Simulation summary

Q: What does HSE06 on r2SCAN geometries give for 3C-SiC (F-43m) with O on 3.12% of the C sites (1.5×10²¹ cm⁻³) (periodic array of neutral dopants, at the undoped r2SCAN lattice, site symmetry 3m, no spin-orbit coupling) (remark: not checked against measurements; another form is close in energy, and other methods may prefer it)?
A: The doping-induced energy shift of the bottom level of the split CB edge manifold is -0.739 eV, the unfolded spectral weight of the lowest component of the split conduction band minimum is 29 %, the energy shift on doping of the second-lowest component of the split conduction band minimum is 0.068 eV and the spectral weight of the second-lowest level of the split conduction band edge is 66 %.

Q: What does LAK on r2SCAN+rVV10 geometries give for 2H-WSe2 (P63/mmc) with F on 2.08% of the Se sites (6.7×10²⁰ cm⁻³) (bulk layered crystal, periodic array of neutral dopants, at the undoped r2SCAN+rVV10 lattice, site symmetry m, no spin-orbit coupling) (remark: not checked against measurements; another form is close in energy, and other methods may prefer it)?
A: The shift of the lowest majority-spin component of the split CBM relative to the undoped CBM is -0.006 eV, the fraction of the majority-spin conduction-band-edge spectral weight in the lowest of its split levels is 81 %, the doping-induced conduction band edge shift ΔE_c for the second split level from the bottom (majority spin) is 0.177 eV and the spectral weight of level 2 (second-lowest in energy) of the split conduction band edge, majority spin is 7 %.